DFT results

neodymium-doped wurtzite AlN (16.7% of cation sites), cell and ions relaxed to zero stress, single Al40Nd8N48 SQS cell; DFT (LDA); static permittivity perpendicular to c (at fixed strain) 10.51; static permittivity along c (at fixed strain) 12.45
wurtzite Al0.67Sc0.33N with B on 8.33% of the cation sites, stress-free, one quasi-random Al28Sc16B4N48 cell; r²SCAN+rVV10; static permittivity perpendicular to c (at fixed strain) 10.11; static permittivity along c (at fixed strain) 16.86
Mg-Ta co-doped wurtzite AlN with 25% Mg and 12.5% Ta on the cation sites, (0001) film, -1% biaxial strain, one Al30Mg12Ta6N48 SQS; DFT-PBEsol (remark: not checked against measurements); static permittivity perpendicular to c (at fixed strain) 9.37; static permittivity along c (at fixed strain) 11.68
indium-doped wurtzite GaN (50% of cation sites), cell and ions relaxed to zero stress, single Ga24In24N48 SQS cell; DFT-r2SCAN (remark: not checked against measurements); static permittivity perpendicular to c (at fixed strain) 11.43; static permittivity along c (at fixed strain) 12.70